Computed values

formula & space group & system & theory & remark & result \\
\hline
reaction Ru(Me-amd)2(CO)2* → Ru(Me-amd)2(CO)* + CO* on Al-terminated RuAl(100) precovered with 14.9 Al per nm² & - & 1.61 nm² cell, Me-amd: N,N'-dimethylacetamidinate & harmonic transition-state theory on r2SCAN+rVV10//rev-vdW-DF2 & the same calculation in rev-vdW-DF2 missed its lab check on clean surfaces' barriers; the surface itself rearranges; the saddle has no imaginary mode on a rigid slab; the layer is metastable; an earlier saddle may be higher; may be too fast, as any rise to the separated fragments isn't counted & log10(k$_{1}$/s⁻¹), forward step, T = 200 °C 2.7; log10(k$_{1}$/s⁻¹), forward step, T = 300 °C 4.2; log10(k$_{1}$/s⁻¹), forward step, T = 400 °C 5.3 \\
clean AlN(10-10) & - & C atom (bonded to 2 H, N and C; C-N 1.51 Å, C-C 1.52 Å) of intact adsorbed Hf(NEtMe)4, adsorbed at an areal density of 0.59/nm² & r2SCAN ΔSCF on r2SCAN+rVV10 geometries & not checked against measurements; partly dissociated, with a bond stretched by over 18%; at best metastable, as a reacted form is lower & C 1s CLS relative to C bonded to 2 H, one N and one C in an isolated Hf(NEtMe)4 molecule -0.59 eV; initial-state C 1s binding-energy shift with respect to C bonded to 2 H, N and C in the gas-phase Hf(NEtMe)4 molecule 0.56 eV; final-state part of the C 1s CLS vs. C bonded to 2 H, N and C in gas-phase TEMAH -1.15 eV \\
monoclinic Ga$_{2}$O$_{3}$ & - & Zr substituting for Ga complexed with Zn substituting for Ga, charge +1, spin 1/2, on the Ga site with 4 O at a mean 1.84 Å and the Ga site with 6 O at a mean 2.00 Å, about C1 symmetry, nucleus: Zn with 4 O at 1.90 to 1.98 Å, part of the defect, 1.98 Å from the atom with the most spin & DD-PBE0 on HSE06 geometries & - & ⁶⁷Zn quadrupolar coupling constant C$_{Q}$ 20.9 MHz; spin-up minus spin-down electron count in the atom's Voronoi cell 0.003 electrons \\
a-Al$_{2}$O$_{3}$ (7.2 OH/nm²) & - & surface O atom (bonded to 3 Al, and to Hf of the adsorbate; 1.8 Å below the adsorbate-free surface's top heavy atom) beside intact adsorbed Hf(OEt)4, adsorbed at an areal density of 0.45/nm² & PBEsol ΔSCF on r2SCAN+rVV10 geometries & its lab check passed, but had no case like this; one small patch, and a learned potential made the glass; the surface is metastable, as it has a lower form; a bond of the surface opens & O 1s binding energy (referenced to the vacuum level of the adsorbate-free surface, calibrated to one measured line) 535.73 eV; O 1s binding energy shift relative to the substrate peak -0.31 eV \\
splitting of the Si–O linkage of Si(OH)$_{3}$-OSi(NH$_{2}$)$_{3}$ (a molecular model of silicon oxynitride) by the F⁻ anion in aqueous media & - & 3 additional explicit H₂O, etchant at 1 mol L⁻¹, associative reaction path & r2SCAN-D4/SMD//B3LYP-D4 & this method missed its lab check & G(reactant complex) − G(separated reactants) at 25 °C 3.5 kJ mol⁻¹; ΔG of TS1 for Si-F bond formation at 25 °C with respect to the separate reactants 40.9 kJ mol⁻¹; ΔG(INT) vs. separated reactants (adduct, 25 °C) 29.1 kJ mol⁻¹; ΔG‡(TS2) with respect to the separated reactants for Si–O bond scission at 25 °C 49.2 kJ mol⁻¹; ΔG of the product complex vs. separated reactants (25 °C) 15.2 kJ mol⁻¹ \\
gaseous SbCl2(SH) & - & name: dichloro(sulfanyl)antimony & binary-encounter-Bethe (BEB) theory on G0W0 levels//ωB97X-D3(BJ) & not checked against measurements & position of the maximum in the electron ionisation cross-section 62 eV \\
H-free amorphous silicon oxycarbide with 9 at.% C (Si$_{42}$C$_{10}$O$_{64}$ model) & - & reaction Si-O + HBr → Si-Br + H-O of one molecule with one Si-O bond, product, one typical site with d(Si–O) = 1.67 Å and ∠Si–O–Si = 131° before reaction, attacked Si bound to 3 O + 1 C, leaving O to 2 Si & r2SCAN+rVV10 & the glass is a bond-switching model & interatomic distance from the attacked Si center to the leaving-group O 4.20 Å; d(Si–Br) between the attacked atom and the Br from the molecule 2.19 Å; r(Br_mol···H_transferred) 2.09 Å; r(leaving O···transferred H) 0.97 Å \\
surface reaction SiH$_{3}$Cl* → SiH$_{2}$Cl* + H* on the silicon-terminated (111) face of C54-phase TiSi$_{2}$ at an initial C$_{6}$H$_{6}$ coverage of 1.7 per nm² & - & surface cell area 1.82 nm² & r2SCAN+rVV10//rev-vdW-DF2 & not checked against measurements; a pose with a barely broken bond is lower; an adsorbed state may be short-lived & reaction energy relative to isolated adsorbed species, without coadsorbate interactions -0.46 eV \\
a-SiO$_{2}$ (4.1 OH/nm²) & - & reaction O-H* + O-In(OH)2* → (O)2In(OH)* + H2O (condensation; following O-H* + InMe3 → O-InMe2* + CH4 and then O-InMe2* + H2O → O-InMe(OH)* + CH4 and then O-InMe(OH)* + H2O → O-In(OH)2* + CH4; the grafted In is bonded to one O and one OH of the surface), 1.45 nm² supercell & HSE06-D3(BJ)//r2SCAN+rVV10 with a ωB97M-V cluster correction & not checked against measurements; one patch of a glass that a learned potential made & activation energy 0.32 eV; back-reaction barrier from the surface-bound products 0.24 eV; overall kinetic barrier (largest E$_{later}$ − E$_{earlier}$ over all pairs of states, counting desorption) 0.96 eV \\
bare Ta(110) & - & surface Ta atom (bonded to H and 10 Ta, and to C and Ga of the adsorbate; 0.3 Å above the adsorbate-free surface's top heavy atom) beside the adsorbed product of the step GaMe3 → GaMe2* + Me*, coverage 0.81 per nm² & r2SCAN ΔSCF on r2SCAN+rVV10 geometries & its lab check passed, but had no case like this; the product may have lower forms & binding energy of the Ta 4f7/2 photoemission line (zero at the Fermi level, calibrated using one measured line) 22.30 eV; Ta 4f7/2 binding energy shift relative to the substrate peak 0.74 eV; initial-state component of the Ta 4f7/2 binding energy shift with respect to the substrate line 0.79 eV; final-state component of the Ta 4f7/2 CLS (referenced to the substrate line) -0.05 eV \\
Ge & - & S on a lattice site complexed with Al on a lattice site, total magnetic moment 0 μB for q = +1 and 1 μB for q = 0 & hybrid DFT (HSE06) & depends on the cell's size; such barriers missed their lab check, and real ones can be far lower & activation barrier for capture of an electron at charge +1, Marcus model 0.26 eV; classical activation energy for hole capture at charge 0, from the CC diagram 1.05 eV; hole capture barrier from Marcus theory (initial charge state 0) 1.58 eV \\
HF-modified Si(100) (6.8 HF nm⁻² added to the bare p(2×2) buckled-dimer surface) & - & recoil ejection of H from the surface, H recoil perpendicular to and away from the surface, site 1.88 Å below the outermost atom, 1 H–Si surface bond, cell area 1.18 nm², 0 K & r2SCAN molecular dynamics & this method missed its lab check on differences between elements' cohesive energies & critical recoil energy 3.63 eV; ratio of threshold recoil energy to frozen-atom removal energy 1.04 \\
amorphous gallium-zinc oxide (1:5 Ga:Zn) & - & O atom (bonded to 1 Ga and 3 Zn; 3.10 Å from the defect) at interstitial H (charge -1; as H on metal; nearest metals Zn at 1.7 Å, Zn at 1.7 Å, Ga at 2.9 Å, Zn at 3.2 Å and Zn at 3.2 Å) & LAK on r2SCAN geometries & such values missed their lab check; a learned potential made the glass; usually not the lowest form at this charge & nuclear quadrupole coupling constant C_Q of ¹⁷O 0.86 MHz \\
reactant complex of the gas-phase oxidative addition Rh(EtCp)(CO) + SiH2Cl2 → RhH(SiHCl2)(EtCp)(CO) & - & multiplicity = 1 & ωB97X-D3(BJ) & - & entropy relative to the separated reactants at 298 K and 1 bar -177.4 J/(mol K); length of the additional Rh-Cl bond between the two reactants 2.39 Å; Rh–Cl Mayer BO (additional inter-reactant bond) 0.49; q$_{Hirshfeld}$ (first reactant fragment) 0.12 e \\
amorphous In-Zn oxide (In:Zn = 1:2) & - & O atom (bonded to 4 Zn; 3.34 Å from the defect) at an O vacancy with one H 4.2 Å away (charge -1; as H on metal; the missing O was bonded to 2 In and 2 Zn; the metals nearest to the vacant site are In at 1.6 Å, Zn at 2.0 Å, Zn at 2.5 Å, In at 3.1 Å and Zn at 3.3 Å) & HSE06 on r2SCAN geometries & such values missed their lab check; a learned potential made the glass; it may ionize in a larger cell; metals trap two of the electrons, and in HSE06 such forms are almost never as stable as charge +1 & nuclear quadrupole coupling constant C_Q of ¹⁷O -3.66 MHz \\
amorphous InGaZnO_x (In/Ga/Zn molar ratio 1/1/2) & - & Zn atom (with a share of the trapped electrons; neighbours O at 1.95, 2.02 and 2.10 Å; nearest metal In at 2.69 Å; 1.61 Å from the defect) at an O vacancy (charge 0; the missing O was bonded to 2 In and 2 Zn; nearest metals Zn at 1.6 Å, In at 1.9 Å, In at 2.4 Å, Zn at 2.6 Å and Ga at 3.3 Å) & r2SCAN ΔSCF & not checked against measurements; a learned potential made the glass & E$_{B}$(Zn 2p) − ⟨E$_{B}$(Zn 2p, defect-free film)⟩ 0.08 eV \\
cubic Al & Fm-3m & Ta-O pair (Ta on Al's site and interstitial O), cell with 108 lattice sites, defect–defect distance 4.31 Å, 1 bridging host atom, O 4-fold coordinated to Al & PBEsol on rescaled r2SCAN geometries & not checked against measurements; the interaction reaches far, so further shells and periodic images may matter & binding energy (positive for attraction) 0.088 eV \\
N on O's site with added H near the interface of amorphous SiO$_{2}$ on amorphous InGaZnO$_{4}$ (model 2) & - & 1.5 angstroms inside the InGaZnO$_{4}$ (amorphous) from interface 1 & HISS & one site in one model; the defect moves or rebonds away from this site; an unsure charge correction; the passivant doesn't stay bonded at the defect; a nearby site is lower; a lower state of another sort isn't counted; includes a wider rearrangement of the stack; its depth differs with its charge; not checked against measurements & E$_{bind}$ of H (isolated-atom reference, positive = stable against loss of the atom), same charge +4 with and without the atom 3.08 eV; binding energy of H relative to a free H atom (positive if bound), Fermi level at midgap of amorphous InGaZnO$_{4}$ 3.83 eV \\
In-doped Mo(111) (one substitutional dopant, site 0.7 Å below the surface) & - & - & BEEF-vdW on rescaled rev-vdW-DF2 geometries & the same calculation in rev-vdW-DF2 missed its lab check on pure metals & In-on-Mo defect formation energy E$_{f}$ (chemical potentials: gas-phase InH$_{3}$ − 3/2 H$_{2}$ for In, elemental solid for Mo) -2.05 eV; impurity segregation energy, E(this site) − E(same site type 5.2 Å deep) -1.55 eV \\
gaseous RhCp(thf) & - & name: (cyclopentadienyl)(tetrahydrofuran)rhodium & G0W0@ωB97X-D3(BJ)//ωB97X-D3(BJ) & not checked against measurements & vertical ionization energy from occupied level 19 (counted from the HOMO, degenerate levels as one) 16.9 eV; vertical ionization energy from occupied level 20 (counted from the HOMO, degenerate levels as one) 17.2 eV; vertical ionization energy from occupied level 21 (counted from the HOMO, degenerate levels as one) 17.7 eV; vertical ionization energy from occupied level 22 (counted from the HOMO, degenerate levels as one) 20.1 eV; vertical ionization energy from occupied level 23 (counted from the HOMO, degenerate levels as one) 20.6 eV; vertical ionization energy from occupied level 24 (counted from the HOMO, degenerate levels as one) 21.8 eV \\
polar orthorhombic (Pca21) ZrO$_{2}$ with Y on 6.25% of the cation sites and Cl on 3.12% of the anion sites & - & all stresses relaxed to zero, one SQS model Zr$_{30}$Y$_{2}$O$_{62}$Cl$_{2}$, homogeneous (not domain-wall) switching with polar and spacer layers swapped & r2SCAN+rVV10 & - & mean anion–cation relative displacement 0.518 Å; average dynamical charge per anion along the switching path -1.89 e \\
an In dangling bond (backed by two P and one O) with Si in place of the In near the interface of Al2O3 on In-terminated InP(001) & - & 0.4 Å into the InP from interface 1, the upper cation-terminated (001) face of InP against Al2O3 & hybrid DFT (HSE06) & one site in one model & net spin moment of the cell at charge +1 1 Bohr magnetons; nearest-neighbor distance of the Si atom, to O, charge state +1 1.653 Å; IAO partial charge on Si (charge state +1) 0.76 e; peak single-atom spin from Hirshfeld population analysis, on Si, in the +1 charge state 0.52 Bohr magnetons \\
Co_W–H_ad defect pair in a free-standing trigonal-prismatic (2H) WSe$_{2}$ monolayer & - & - & rev-vdW-DF2 & not checked against measurements & E$_{bind}$ (> 0 is attractive) for neutral pair from neutral constituents 2.03 eV \\
reaction Ni(CH2CHCH2)(Cp)* → Ni(Cp)* + CH2CHCH2* on Ni-terminated δ-Ni2Si(100) (axes b < a < c) precovered with 4.8 I per nm² & - & surface cell area 1.05 nm² & harmonic transition-state theory on RPBE//rev-vdW-DF2 & a lower path may have been missed; DFT didn't follow the whole path; may be too fast, as any rise to the separated fragments isn't counted; the reactant is unbound in this method, so this means little & log10(k$_{1}$/s⁻¹), forward step, T = 200 °C -3.5; log10(k$_{1}$/s⁻¹), forward step, T = 300 °C -0.8; log10(k$_{1}$/s⁻¹), forward step, T = 400 °C 1.1 \\
gaseous TaH(N(CH3)2)4 & - & - & ωB97X-D3(BJ) & - & permanent dipole moment 1.89 D \\
amorphous indium-gallium oxide (1:5 In:Ga) & - & O atom (neighbours Ga at 1.82 Å (which has 4 O), Ga at 1.83 Å (4 O), Ga at 2.08 Å (3 O); 3.13 Å from the defect) at an O vacancy holding one H (charge -1; as H on metal; the missing O was bonded to 4 Ga; nearest metals Ga at 1.4 Å, Ga at 1.8 Å, Ga at 2.3 Å, Ga at 2.5 Å and Ga at 3.3 Å) & DFT (r2SCAN) & not checked against measurements; a learned potential made the glass; it may ionize in a larger cell; metals trap two of the electrons, and in HSE06 such forms are almost never as stable as charge +1; without the cell's charged background, about 0.2 eV higher per unit of positive charge; with the core hole its sign may differ & initial-state O 1s core-level binding energy shift relative to the O average in the defect-free film 0.06 eV; initial-state ΔBE(O 1s) vs. the same atom without the defect -0.73 eV \\
m-ZrO$_{2}$ & - & O self-interstitial complexed with Cl substituting for O, charge -2, spin 1/2, on the O site with 3 Zr at a mean 2.09 Å, about C1 symmetry, nucleus: Zr with 7 O at 2.05 to 2.21 Å, 3.38 Å from the atom with the most spin & PBEsol on HSE06 geometries & hardly checked against measurements for such a metal; the orbital term is left out, and may be large; the isotropic part lacks core polarization & anisotropic component (A∥ − A$_{iso}$)/2 of the ⁹¹Zr hyperfine tensor 0.87 MHz \\
cubic In$_{2}$O$_{3}$ & - & Ir substituting for In, In site surrounded by 6 O atoms averaging 2.18 Å away, m$_{tot}$(q = +1) = 1 μB, m$_{tot}$(q = 0) = 0 μB & hybrid DFT (HSE06) & - & configuration-coordinate difference ΔQ between the q = +1 and q = 0 equilibrium geometries 1.37 amu^½ Å; maximum atomic displacement between charge states +1 and 0 0.09 Å \\
amorphous InGaZnO_x (In/Ga/Zn molar ratio 3/1/1) & - & O atom (bonded to 3 In and 1 Ga; 3.80 Å from the defect) at interstitial H (charge -1; as H on metal; nearest metals Zn at 1.6 Å, In at 2.0 Å, In at 2.7 Å, Ga at 3.1 Å and In at 3.4 Å) & HSE06 on r2SCAN geometries & such values missed their lab check; a learned potential made the glass; usually not the lowest form at this charge & nuclear quadrupole coupling constant C_Q of ¹⁷O 2.30 MHz \\
CH2 adsorbed on Ru(0001) precovered with 2.0 CH2CHCHCH2 per nm² & - & 1.02 nm² cell & rev-vdW-DF2 & this method missed its lab check on clean surfaces & formation energy (reference species: CH$_{4}$(g), H$_{2}$(g)) 0.55 eV; change in adsorption energy relative to the clean surface (positive = weaker binding) 0.14 eV \\
CH3CH adsorbed on Rh(100) & - & - & RPBE//rev-vdW-DF2 & the same calculation in rev-vdW-DF2 missed its lab check & formation energy (reference species: CH$_{4}$(g), H$_{2}$(g)) 1.87 eV \\
GaN(0001) with 75% of a monolayer of Cl, counted per top Ga atom & - & one impact of a neutral 25 eV Ar atom, incident normally, aim point 0.1 Å from the uppermost atom, Cl, path passing Cl 2.1 Å above the top at 0.13 Å and Ga at the top at 0.40 Å, slab at 0 K, depth is distance below the host's highest atom, negative above it & r2SCAN molecular dynamics & one trajectory, not a mean & depth coordinate of the projectile at time 60.6 fs -3.81 Å; depth coordinate of the projectile at time 79.4 fs -4.35 Å; depth coordinate of the projectile at time 98.4 fs -4.90 Å; depth coordinate of the projectile at time 118 fs -5.47 Å \\